Within r²SCAN+rVV10, amorphous Ge<sub>42</sub>As<sub>22</sub>Te<sub>9</sub>S<sub>27</sub> (remark: a learned potential made the glass) is found to have a density ρ of 4.343 g/cm3, a modulus of elasticity in tension of 34.9 GPa, a mean coordination number ⟨r⟩ of 3.05, a mean bond length of 2.434 Å and a formation energy of -0.0484 eV per atom.
Within r²SCAN+rVV10, amorphous Ge<sub>20</sub>As<sub>19</sub>Se<sub>37</sub>S<sub>24</sub> (remark: a learned potential made the glass) is found to have a density ρ of 3.744 g/cm3, a modulus of elasticity in tension of 17.8 GPa, a mean coordination number ⟨r⟩ of 2.59, a mean bond length of 2.348 Å and a formation energy of -0.158 eV per atom.
Within r2SCAN, amorphous (Al<sub>2</sub>O<sub>3</sub>)<sub>0.25</sub>(SnO<sub>2</sub>)<sub>0.387</sub>(ZnO)<sub>0.362</sub> (remark: a learned potential made the glass) is found to have an ε(0) of 11.2.
Within r2SCAN, amorphous Y55Hf45 oxynitride with 27% N (remark: a learned potential made the glass) is found to have an ε(0) of 20.3.